compound & symmetry & theory & Fröhlich scattering fraction for holes in the impurity-free crystal at 600 K [%] & ratio of the maximum p-type power factor along the best axis to the worst-axis power factor at the same carrier concentration (AMSET, 600 K) & (S²σ)_max for hole doping along the highest-PF axis (AMSET, T = 600 K) [μW/(cm K²)] & AMSET electrical conductivity at 600 K for a hole concentration of 10¹⁹ cm⁻³ [S/cm] & hole mobility at p = 10¹⁹ cm⁻³ and 600 K (AMSET) [cm²/Vs] \\
\hline
ottemannite Sn$_2$S$_3$ & - & AMSET without the carriers' screening of phonons (r2SCAN's bands fitted to HSE06's, with spin-orbit coupling) & 90 & 11.1 & 9.5 & 11 & 7 \\
Cd$_4$Te$_3$Se & Pmm2 & AMSET without the carriers' screening of phonons (r2SCAN's bands fitted to HSE06's, with spin-orbit coupling) & 93 & 1.9 & 10.9 & 24 & 15 \\
LiSi2N3 & Cmc21 & AMSET without the carriers' screening of phonons (r2SCAN's bands fitted to HSE06's, with spin-orbit coupling) & 84 & 2.8 & 12.3 & 6 & 4 \\
mercury zinc sulfide HgZnS$_2$ & R3m & AMSET without the carriers' screening of phonons (r2SCAN's bands fitted to HSE06's, with spin-orbit coupling) & 93 & 4.0 & 11.5 & 11 & 7 \\
HgAgSI & P2$_1$2$_1$2$_1$ & AMSET without the carriers' screening of phonons (r2SCAN's bands fitted to HSE06's, with spin-orbit coupling) & 96 & 2.0 & 2.2 & 0.00 & 0.0 \\
GaZnAsS & R3m & AMSET without the carriers' screening of phonons (r2SCAN's bands fitted to HSE06's, with spin-orbit coupling) & 94 & 18.0 & 19.1 & 62 & 39 \\
Ga$_2$ZnGeN$_4$ & I-42m & AMSET without the carriers' screening of phonons (r2SCAN's bands fitted to HSE06's, with spin-orbit coupling) & 94 & 1.0 & 18.0 & 15 & 10 \\
chalcopyrite MgSiAs$_2$ & - & AMSET without the carriers' screening of phonons (r2SCAN's bands fitted to HSE06's, with spin-orbit coupling) & 92 & 1.2 & 19.8 & 63 & 39 \\
cubic RuSe$_2$ & - & AMSET without the carriers' screening of phonons (r2SCAN's bands fitted to HSE06's, with spin-orbit coupling) & 95 & 1.0 & 73.3 & 10 & 6 \\
K2HgSnSe4 & I-42m & AMSET without the carriers' screening of phonons (r2SCAN's bands fitted to HSE06's, with spin-orbit coupling) & 98 & 1.3 & 3.8 & 3 & 2 \\
BaInGeH & P3m1 & AMSET without the carriers' screening of phonons (r2SCAN's bands fitted to HSE06's, with spin-orbit coupling) & 95 & 5.0 & 19.0 & 150 & 94 \\
Sr4As2O & I4/mmm & AMSET without the carriers' screening of phonons (r2SCAN's bands fitted to HSE06's, with spin-orbit coupling) & 99 & 4.0 & 4.51 & 6 & 4 \\
Sr3BiN & Pm-3m & AMSET without the carriers' screening of phonons (r2SCAN's bands fitted to HSE06's, with spin-orbit coupling) & 99 & 1.0 & 4.6 & 85 & 53 \\
B3 BeSe & - & AMSET without the carriers' screening of phonons (r2SCAN's bands fitted to HSE06's, with spin-orbit coupling) & 88 & 1.0 & 15.3 & 42 & 26 \\
ternary skutterudite Ge3Ir2Se3 & R-3 & AMSET without the carriers' screening of phonons (r2SCAN's bands fitted to HSE06's, with spin-orbit coupling) & 98 & 1.1 & 9.5 & 233 & 145 \\
magnesium cadmium selenide MgCd$_2$Se$_3$ & Imm2 & AMSET without the carriers' screening of phonons (r2SCAN's bands fitted to HSE06's, with spin-orbit coupling) & 95 & 1.6 & 10.6 & 10 & 6 \\